Simulation summary

PtAl (space group P213), substrate-free layer, 0.24 nm thick, parallel to the (100) plane, thickness: 2 atomic layers, termination on both faces: Al/Pt cut 0.92 Å above the next Al/Pt layer, temperature: 300 K, current direction: more conductive in-plane <100>; PBEsol on rescaled r2SCAN geometries (remark: not checked against measurements); ballistic conductance per unit width at E − EF = -0.2 eV 4.08 G₀/nm; ballistic conductance per unit width at E − EF = -0.1 eV 4.20 G₀/nm; ballistic conductance per unit width at E − EF = +0.1 eV 3.69 G₀/nm; ballistic conductance per unit width at E − EF = +0.2 eV 3.46 G₀/nm
reaction Ti(CH3CH(CH3)O)4* → Ti(CH3CH(CH3)O)3(CH3C(CH3)O)* + H* on Al-terminated Al3Ti(110); harmonic transition-state theory on r2SCAN+rVV10//rev-vdW-DF2 (remark: the same calculation in rev-vdW-DF2 missed its lab check on barriers); log10 of the forward rate constant in s⁻¹ at 200 °C -3.6; log10 of the forward rate constant in s⁻¹ at 300 °C -0.6; log10 of the forward rate constant in s⁻¹ at 400 °C 1.5; log10 of the probability of reaction per surface impingement from the gas at 300 °C 0.0
W_5/c-TaN(100) (clean surface, distorted cubic substrate), most stable isomer lying flat on the surface; PBEsol (remark: a soft, vacancy-free slab, unlike the real crystal); shortest intracluster W–W distance 2.47 Å; minimum distance to surface N atoms 1.97 Å; cluster net charge from Bader analysis 0.41 e; net spin magnetisation of the cluster by Hirshfeld partitioning 0.0 μB; energy to detach the cluster from the support with its shape held frozen (positive if bound) 17.50 eV
interstitial O in amorphous In-Zn oxide (In:Zn = 1:2), charge -2, as an oxide ion, with O bonded to Zn at 2.03 Å, In at 2.15 Å, In at 2.18 Å, In at 2.29 Å; r²SCAN (remark: a learned potential made the glass); highest local vibrational mode frequency of the defect (harmonic, frozen host) 511 cm-1; Bader charge q_Bader of that O -1.31 e
amorphous In-Ga-Zn oxide (In:Ga:Zn = 3:2:1), O vacancy (charge +1; the missing O was bonded to 1 In and 2 Ga; nearest metals In at 2.1 Å, Ga at 2.2 Å, Ga at 2.4 Å, Ga at 3.2 Å and In at 3.8 Å); HSE06 (remark: not checked against measurements; a learned potential made the glass); energy with respect to the mean of the two adjacent charge states (positive means this state is never stable) 0.79 eV
wurtzite GaN with Sc on 33.3% of the cation sites, with the dopants filling adjacent basal planes in turn, stress-free, Ga32Sc16N48 cell, single domain; r²SCAN (remark: the same calculation in r2SCAN+rVV10 missed its lab check); piezo coefficient d33 4.9 pm/V; piezo coefficient d31 -2.2 pm/V; piezo coefficient d15 -5.8 pm/V; effective thin-film piezoelectric constant d33,f, clamped in plane, along c 3.20 pm/V
*MoO2Br2 → *MoOBr2 + *O on Mo(110) predosed with boron to 23.2 atoms nm⁻², surface cell area 1.12 nm²; rev-vdW-DF2; transition-state Mo–O bond length for the bond being broken 2.78 Å; rigid-slab imaginary frequency at the first-order saddle point, given as a positive number 30 cm-1; q_ads(TS), net Bader charge -1.18 e
tungstenite (WS2) (space group P63/mmc), N in an interstitial position; DD-RSH-CAM (remark: a lower state may be missing; this method missed its lab check on levels); emission FWHM at room temperature for electron capture in charge state 0 0.22 eV
hydrogenated amorphous silicon nitride (SiN:H) with 20% H (modelled as Si44N62H26), reaction Si-N + H2O → Si-OH + H-N of one molecule with one Si-N bond, at one 1.8 Å bond picked as typical, with the attacked Si bonded to 4 N, and the leaving N to 3 Si at angles of 113° and 140° to the bond; transition-state theory on r2SCAN+rVV10 (remark: not checked against measurements; the glass is a bond-switching model; may be several orders of magnitude too high; the attacked bond doesn't fully break; no tunnelling or back reaction); intrinsic rate constant at 25 °C with the molecule in place at the bond (log10 of the value in s⁻¹) -22.8
amorphous multicomponent oxide with In, Ga and Zn cations in a mole ratio of 4:1:1, Ga atom (bonded to 4 O; 2.46 Å from the defect) at interstitial H (charge +1; as a hydroxyl; nearest metals Ga at 2.5 Å, In at 2.5 Å, In at 2.5 Å, Zn at 2.7 Å and In at 3.3 Å); HSE06 on r2SCAN geometries (remark: such values missed their lab check; a learned potential made the glass); ⁷¹Ga NMR quadrupolar coupling parameter C_Q 9.7 MHz
bare Mo(110) versus amorphous SiO2 with 4.1 OH per nm², initial uptake of HfCl4 after the inhibitor aniline (100 Pa; a layer with a one-molecule gap in each cell wherever it stays), precursor at 10 Pa; transition-state theory on r2SCAN+rVV10 (no better than guessing on published processes) (remark: this method missed its lab check on sticking probabilities; first steps on ideal surfaces, not a film's selectivity; one patch of a glass that a learned potential made; the slab has a lower form; this approach missed its lab check on selectivity; uptake on Mo(110) may be too high); log10 of the ratio of the uptake rate on Mo(110) to that on SiO2 at 150 °C 0.0; log10 of the ratio of the uptake rate on Mo(110) to that on SiO2 at 250 °C 0.0; log10 of the ratio of the uptake rate on Mo(110) to that on SiO2 at 350 °C 0.0
(011) boundary between two Pca21 HfO2 domains whose polarizations differ by 90° and meet head to tail, a twin that exchanges b and c, by the operation (a,c,-b); HSE06 on r2SCAN+rVV10 geometries (remark: not checked against measurements); domain wall energy per unit area 593.3 mJ/m²; Em of the whole wall for one step, with O retained in its cation tetrahedron 118.7 mJ/m²
intermediate in the aqueous cleavage of the Si-As bond of SiH2(OH)-AsH2 (a cluster model of arsenic-doped silicon) by water, 3 further explicit waters, in pure water, direct path with no adduct; at this point: with the bond broken and a new group on the center; B3LYP-D4/C-PCM; Si–As_LG distance (LG: leaving group) 4.341 Å
the reaction Ru(C6H6)(chd)(g) + 1/2 Si2H6(g) → RuSi(s) + 2 C6H6(g) + 5/2 H2(g), chd: 1,3-cyclohexadiene; ωB97M-V with measured sublimation enthalpies and rev-vdW-DF2's formation energy of the solid (remark: this method missed its lab check); reaction enthalpy at 298 K -2.88 eV
clean W(110) surface, reaction HfCp(NMe2)3 → Hf(C5H5)(NMe2)2* + NMe2* (HfCp(NMe2)3 = (cyclopentadienyl)tris(dimethylamido)hafnium) at a full inhibitor layer of pyridine (bound by pyridine → C5H4N* + ½ H2; 4.7 per nm²), less one molecule per cell,, surface cell area 1.48 nm², p = 10 Pa; transition-state theory on r2SCAN+rVV10 (remark: not checked against measurements; a structure isn't fully relaxed; from a constrained structure, not a true saddle; the inhibitors move aside, over an unknown barrier; with estimated vibrations); base-10 logarithm of the Arrhenius A factor for reaction from the adsorbed precursor state in s⁻¹ at 250 °C 8.2; log10 of the forward rate constant from the adsorbed state (s⁻¹) at 250 °C -22.6
single In atom on suspended single-layer InSe with one V_Se in the top face; HSE06+rVV10 on r2SCAN+rVV10 geometries (remark: the same calculation in r2SCAN+rVV10 missed its lab check); E_bind at the most favourable binding site, free-atom reference, positive when bound 2.00 eV; ETS (through-sheet penetration, free atom = 0) -0.48 eV; energy at the most stable site relative to an adatom on the pristine sheet -0.87 eV; energy at the top of the pass-through path measured from the adatom state on the pristine monolayer 0.65 eV